First-principles data

According to rev-vdW-DF2//r2SCAN+rVV10, the reaction O-[C4H12NSi]* + Ru(EtCp)2 → O-Ru(EtCp)* + [C4H12NSi]EtCp (Ru(EtCp)2 = bis(ethylcyclopentadienyl)ruthenium) at a full inhibitor layer of bis(dimethylamino)dimethylsilane (bound by SiMe2(NMe2)2 + H* → SiC4H12N* + C2H7N; 2.1 per nm²), less one molecule per cell, on amorphous SiO2 surface with an OH density of 4.1 nm⁻² (slab cell with a surface area of 1.45 nm²) (remark: not checked against measurements; a higher saddle may lie on the way; an unconfirmed saddle; one patch of a glass that a learned potential made; the reference layer relaxed to a lower form; the slab has a lower form) has an apparent barrier (transition state vs. separated reactants) of 3.01 eV and a ΔE‡ (from the adsorbed state) of 3.88 eV. At the HSE06-D3(BJ)//r2SCAN+rVV10 level, the reaction O-H* + MoCl5 → O-MoCl4* + HCl at a full inhibitor layer of 1,2,4-triazole (bound by triazole + OH* → C2H2N3* + H2O; 2.7 per nm²) on amorphous Al2O3 surface with an OH density of 7.2 nm⁻² (slab cell with a surface area of 1.11 nm²) (remark: not checked against measurements; one patch of a glass that a learned potential made; the slab has a lower form) shows an apparent barrier (transition state vs. separated reactants) of -0.51 eV, a ΔE‡ (from the adsorbed state) of 1.25 eV, a shift of the transition-state energy by the inhibitor, inhibited less uninhibited surface, each at its best site of 0.93 eV, a reaction energy with the products still adsorbed, referenced to the separated reactants of -1.58 eV and a net reaction energy with reactants and products at infinite separation of -1.24 eV. According to r2SCAN+rVV10, the reaction N-[C4H8O]* + Hf(NMe2)4 → N-Hf(NMe2)3* + [C4H8O]NMe2* (Hf(NMe2)4 = tetrakis(dimethylamido)hafnium) at a full inhibitor layer of butanal (bound by butanal → C4H8O*; 0.9 per nm²) on a-Si3N4 with 4.3 NH2/nm² and 4.3 NH/nm² (slab cell with a surface area of 1.16 nm²) (remark: not checked against measurements; its edge-sharing tetrahedra may be unusually reactive; one patch of a glass that a learned potential made; the slab has a lower form) has an apparent barrier (transition state vs. separated reactants) of 1.19 eV, a ΔE‡ (from the adsorbed state) of 2.38 eV and a reaction energy with the products still adsorbed, referenced to the separated reactants of -0.34 eV. According to rev-vdW-DF2//r2SCAN+rVV10, the reaction Ru(tmm)(CO)3 → Ru(tmm)(CO)2* + CO (Ru(tmm)(CO)3 = tricarbonyl(trimethylenemethane)ruthenium) at a full inhibitor layer of butylphosphonic acid (bound by BuPO3H2 + OH* → PC4H10O3* + H2O; 3.3 per nm²) on amorphous HfO2 surface with an OH density of 6.7 nm⁻² (slab cell with a surface area of 1.19 nm²) (remark: not checked against measurements; a higher saddle may lie on the way; an unconfirmed saddle; one patch of a glass that a learned potential made) has an apparent barrier (transition state vs. separated reactants) of 2.83 eV, a ΔE‡ (from the adsorbed state) of 3.36 eV and a shift of the transition-state energy by the inhibitor, inhibited less uninhibited surface, each at its best site of 1.94 eV.